amorphous In-Ga oxide (In:Ga = 2:1), O atom (bonded to 2 In and 1 Ga; 3.91 Å from the defect) at interstitial H (charge +1; as a hydroxyl; nearest metals Ga at 2.4 Å, Ga at 2.4 Å, Ga at 2.4 Å, In at 2.8 Å and In at 2.9 Å)
functional: r2SCAN
remark: such values missed their lab check; a learned potential made the glass
quadrupole coupling C_Q of ¹⁷O: 5.30 MHz
field-gradient asymmetry η: 0.68

cubic InP in F-43m, No. 216, interstitial P, total magnetic moment 0 μB for q = +3 and 1 μB for q = +2
functional: DD-r2SCAN
remark: one charge is never the lowest (negative U); one vibration describes it poorly; such barriers missed their lab check, and real ones can be far lower
Marcus capture barrier (electron capture at charge +3): 0.13 eV
classical capture barrier from the configuration-coordinate curves (hole capture at charge +2): 0.11 eV
Marcus capture barrier (hole capture at charge +2): 0.09 eV

lone Mn atom adsorbed on W(110) with both in-plane lattice constants expanded by 3%
functional: r2SCAN+rVV10
remark: not checked against measurements; functionals disagree on its spin
hopping diffusion barrier in the easiest direction: 0.359 eV

gas-phase dissociation Ge(allyl)Cl3 → Ge(allyl)Cl2 + Cl
functional: CCSD(T)//ωB97X-D3(BJ)
remark: not checked against measurements
bond dissociation energy at 0 K: 4.00 eV

hydroxylated hexagonal La2O3(0001) surface at a coverage of 10.0 OH nm⁻², C atom (in C2H6Al; bonded to 3 H and Al; one of 2 alike) of the adsorbed product of the step O-H* + AlMe3 → O-AlMe2* + CH4, θ = 0.83 nm⁻²
functional: HSE06 ΔSCF on r2SCAN+rVV10 geometries
remark: its lab check passed, but had no case like this; one of several forms of this termination; the surface is metastable, as it has a lower form; the product may have lower forms; a little less sure, as it converged slowly
core-level C 1s binding energy (from the vacuum level of the adsorbate-free surface, calibrated to one measured line): 287.28 eV

cleavage of the Si–O bond by aqueous F⁻ in the Si(OSiH3)F2-OSiH3 cluster model of SiO2, no extra explicit H2O, [etchant] = 1 M, associative mechanism
functional: r2SCAN-D4/SMD//B3LYP-D4
remark: this method missed its lab check; with so few waters the separated reactants lie too high, so the etchant seems too reactive
Gibbs energy of the reactant complex relative to the separated reactants (25 °C): 13.7 kJ/mol
Gibbs energy of the first transition state relative to the separated reactants (Si-F forms, 25 °C): 20.1 kJ/mol
Gibbs energy of the intermediate relative to the separated reactants (adduct, 25 °C): -98.1 kJ/mol
Gibbs energy of the product complex relative to the separated reactants (25 °C): 20.2 kJ/mol

hexagonal Al3Ir in P6_3/mmc, No. 194, free-standing 0.77 nm thick (0001) film, 6 atomic planes, both surfaces ending in Al 1.32 Å above the adjacent Al/Ir plane as cut, [1-100] transport direction, at 300 K
functional: PBEsol + non-self-consistent spin-orbit coupling on rescaled r2SCAN geometries
remark: not checked against measurements; run without spin, though it may be magnetic
ballistic conductance per width (Fermi level shifted by -0.2 eV): 3.61 G₀/nm
ballistic conductance per width (Fermi level shifted by -0.1 eV): 4.50 G₀/nm
ballistic conductance per width (Fermi level shifted by +0.1 eV): 7.41 G₀/nm
ballistic conductance per width (Fermi level shifted by +0.2 eV): 6.81 G₀/nm

Ni at the Σ5 CSL twist boundary on the (001) plane of fcc Rh, 1.38 solute atoms/nm²
functional: PBEsol
remark: the same calculation in r2SCAN missed its lab check
segregation energy from its most stable site in bulk Rh (negative if bound) (most stable site): -0.18 eV

amorphous indium-zinc oxide (1:2 In:Zn), Zn atom (bonded to 4 O; 3.06 Å from the defect) at an O vacancy (charge +2; the missing O was bonded to 2 In and 2 Zn; nearest metals In at 2.4 Å, Zn at 2.5 Å, Zn at 2.7 Å, In at 2.8 Å and Zn at 2.9 Å)
functional: HSE06 on r2SCAN geometries
remark: such values missed their lab check; a learned potential made the glass; includes a lasting rearrangement of the glass
quadrupole coupling C_Q of ⁶⁷Zn: 11.4 MHz

interstitial O near the interface of amorphous HfO2 on monolayer WS2, 3.7 Å into the amorphous HfO2 from interface 2, bonded to 2 Hf at charge 0, bonded to 4 Hf at charge -2
functional: r2SCAN+rVV10
remark: one site in one model; includes a wider rearrangement of the stack; the defect moves or rebonds away from this site; its depth differs with its charge; the same calculation in HSE06 missed its lab check
transition level above valence band of monolayer WS2 (0/-2): 0.41 eV

the first transition state in the aqueous cleavage of the Mo-O bond of MoO2(OH)-OMoO2OH (a cluster model of MoO3) by HF2⁻, 1 further explicit water, etchant at 1 mol/L, a path on which the metal first binds the new group; at this point: Mo-F forms and H transfer
functional: ωB97M-V/SMD//B3LYP-D4
Mo-O Wiberg bond order (bond to the leaving group): 0.77
intrinsic atomic orbital charge on the central Mo: 1.93 e
intrinsic atomic orbital charge on the leaving O: -0.83 e
Mo-F Wiberg bond order (forming bond): 0.13

an O vacancy near the interface of SiO2 on Si0.5Ge0.5(001) strained to Si, 2.0 Å into the amorphous SiO2 from interface 1, total charge 0, reaction: Si-Si + HF → Si-F + H-Si
functional: r2SCAN+rVV10 + transition-state theory with a kT/h prefactor
remark: one path at one site in one model; an end point may not be fully relaxed; more than one step, with one saddle converged; not checked against measurements
log10 of the zero-point-corrected forward rate per second (at 125 °C): 1.4
log10 of the zero-point-corrected forward rate per second (at 400 °C): 6.3

bare Si(001)-2×1, band of the symmetric Si-Cl stretch of Cl bonded to Si (mixed with the Ge-Si stretch of Si bonded to three Cl and Ge; the higher in wavenumber of 2 such; one mode per cell) at the reacting site after the step SiHCl3(g) → SiCl3* + H* (at the two atoms of one dimer (bare Si and bare Ge)), cell area 2.4 nm²
functional: PBEsol
remark: not checked against measurements; the product may have lower forms
infrared intensity (per cell, field normal to the surface): 29 km/mol

zinc-blende GaAs in F-43m, No. 216, complex of an As-on-Ga antisite and a Ga-on-As antisite, charge -1, spin 1/2, about C3v symmetry, nucleus: Ga with 4 As at 2.45 to 2.46 Å, 6.11 Å from the atom with the most spin, mean of 6 alike
functional: PBEsol on HSE06 geometries
remark: this charge is never the stable one; the isotropic part lacks core polarization
isotropic ⁶⁹Ga hyperfine coupling a: 86.6 MHz
axial ⁶⁹Ga hyperfine coupling b (A∥ = a + 2b): 1.59 MHz

gaseous Sc(vinyl)3, name: trivinylscandium
functional: ωB97X-D3(BJ)
Sc-C distance (center to ligand): 2.143 Å
smallest C-Sc-C angle: 120 degrees
largest C-Sc-C angle: 121 degrees

tetragonal TaP in I4_1md, No. 109, free-standing 2.85 nm thick (001) film, asymmetric slab of 20 atomic layers, Ta-terminated top surface, T = 300 K, transport along the lower-conductivity in-plane <100> direction
functional: PBEsol on rescaled r2SCAN geometries
remark: not checked against measurements; functionals differ widely on its moments
ballistic conductance per width (Fermi level shifted by -0.2 eV): 13.7 G₀/nm
ballistic conductance per width (Fermi level shifted by -0.1 eV): 12.3 G₀/nm
ballistic conductance per width (Fermi level shifted by +0.1 eV): 7.76 G₀/nm
ballistic conductance per width (Fermi level shifted by +0.2 eV): 6.83 G₀/nm

amorphous oxide with a metal composition of In:Ga:Zn = 2:3:1, O atom (bonded to 2 In and 1 Ga; 3.14 Å from the defect) at an O vacancy (charge +2; the missing O was bonded to 1 In and 2 Ga; nearest metals Ga at 2.0 Å, In at 2.0 Å, Ga at 3.0 Å, Ga at 3.1 Å and Ga at 3.5 Å)
functional: HSE06 on r2SCAN geometries
remark: such values missed their lab check; a learned potential made the glass
quadrupole coupling C_Q of ¹⁷O: 4.82 MHz

CH3CH(CH3)NCCH3 on the Al/Cu-terminated (101) facet of the θ phase of CuAl2
functional: rev-vdW-DF2
remark: this method missed its lab check
formation energy (against CH4(g), NH3(g) and H2(g)): 3.54 eV

β-Si3N4(0001) with 6.0 NH2 and 6.0 NH per nm², band of the antisymmetric deformation of CH3 bonded to C (mixed with the scissor of CH2 bonded to two C; 3 modes per cell) at the reacting site after the step N-H* + Si(nPr)(OMe)3 → N-Si(nPr)(OMe)2* + MeOH, 1.5 nm² cell
functional: r2SCAN+rVV10
remark: the product may have lower forms
share of the named motion in the band: 54 %

vitreous GeSe, reaction Ge-Ge + H2 → Ge-H + H-Ge of one molecule with one Ge-Ge bond, at one 2.5 Å bond picked for a low product, with the attacked Ge bonded to 3 Se and 1 Ge, and the leaving Ge to 4 Ge at angles of 82°, 107° and 112° to the bond, before the molecule comes
functional: r2SCAN+rVV10
remark: a learned potential made the glass
Bader charge of the attacked Ge: 0.71 e
Bader charge of the leaving Ge: 0.08 e

amorphous oxide with a metal composition of In:Ga:Zn = 1:3:6, Zn atom (bonded to 4 O; 2.97 Å from the defect) at interstitial H (charge +1; as a hydroxyl; nearest metals Zn at 2.4 Å, Zn at 2.4 Å, Zn at 2.5 Å, Ga at 2.6 Å and Zn at 2.6 Å)
functional: HSE06 on r2SCAN geometries
remark: such values missed their lab check; a learned potential made the glass
quadrupole coupling C_Q of ⁶⁷Zn: -14.9 MHz

W substituting for Ru at the RuAl(110)/N-terminated TiN(111) coincidence interface, A = 1.64 nm² per solute, coincidence lattice of 13:21 surface meshes, azimuthal rotation 11.3°, TiN strained by 1.7% and -1.2%
functional: RPBE
remark: the same calculation in r2SCAN missed its lab check; an idealized interface, with no sites tried inside the TiN
Rice-Wang change in the work of separation per solute atom (negative if embrittling) (solute on the RuAl fracture surface): 0.33 eV

gas-phase dissociation Ni(Me-amd)2⁺ → Ni(Me-amd) + Me-amd⁺ (rearranged), Me-amd: N,N'-dimethylacetamidinato
functional: ωB97M-V//ωB97X-D3(BJ)
remark: not checked against measurements
dissociation energy at 0 K: 5.27 eV

cubic CdTe, Te-site Ge
functional: r2SCAN+rVV10 with HSE06 band edges
remark: a further charge may be stable
highest stable charge: 2 e
lowest stable charge: -2 e